reaction MoCp2Cl2* → Mo(cyclo[CCHCHCHCH])CpCl2* + H* on Mo(110) precovered with 24.0 B per nm², in-plane cell area 1.75 nm² / harmonic transition-state theory on rev-vdW-DF2 (remark: this method missed its lab check on clean surfaces' barriers; the barrier may be too high, as the path starts above the reactants' lowest state; the search may have missed a lower arrangement of the layer; may be too fast, as any rise to the separated fragments isn't counted; further bonds break past the saddle) / log10 of the rate constant of the forward reaction in s⁻¹ at 200 °C: -1.4 / log10 of the rate constant of the forward reaction in s⁻¹ at 300 °C: 1.1 / log10 of the rate constant of the forward reaction in s⁻¹ at 400 °C: 2.9 / log10 of the reactive sticking coefficient at 300 °C: -0.4
surface reaction Hf(NH2)Cl4(ads) → Hf(HCl)(NH)Cl3(ads) on HfN(100) with Hf/N termination / harmonic transition-state theory on RPBE//rev-vdW-DF2 (remark: no saddle was found on the path) / log10 of the rate constant of the forward reaction in s⁻¹ at 200 °C: -3.5 / log10 of the rate constant of the forward reaction in s⁻¹ at 300 °C: -0.3 / log10 of the rate constant of the forward reaction in s⁻¹ at 400 °C: 2.0
bond-breaking step Ir(CH2CHCH2)3* → Ir(CH2CHCH2)2(CH2CCH2)* + hydrogen adatom on iridium (211) with a preadsorbed CH2CHCH2 density of 2.2 nm⁻², in-plane cell area 1.82 nm² / harmonic transition-state theory on optB88-vdW//rev-vdW-DF2 (remark: the same calculation in rev-vdW-DF2 missed its lab check on clean surfaces' barriers; may be too fast, as any rise to the separated fragments isn't counted) / log10 of the rate constant of the forward reaction in s⁻¹ at 200 °C: 6.1 / log10 of the rate constant of the forward reaction in s⁻¹ at 300 °C: 7.3 / log10 of the rate constant of the forward reaction in s⁻¹ at 400 °C: 8.1 / log10 of the reactive sticking probability at 300 °C, assuming no blocking by the layer: 0.0
reaction Rh(PF3)* → Rh* + PF3* on Al/Rh-terminated RhAl(110) precovered with 7.9 P per nm², in-plane cell area 1.01 nm² / harmonic transition-state theory on optB88-vdW//rev-vdW-DF2 (remark: the same calculation in rev-vdW-DF2 missed its lab check on clean surfaces' barriers; the surface itself rearranges; the layer rearranges into a lower form than its reference; the layer has a lower arrangement that the search missed; counts from the reactant's rearranged layer; the top may be too high, as its layer is in a higher form than the reactant's; the search may have missed a lower arrangement of the layer; the barrier may be too low, as DFT didn't follow the whole path) / log10 of the rate constant of the forward reaction in s⁻¹ at 200 °C: 3.8 / log10 of the rate constant of the forward reaction in s⁻¹ at 300 °C: 5.5 / log10 of the rate constant of the forward reaction in s⁻¹ at 400 °C: 6.7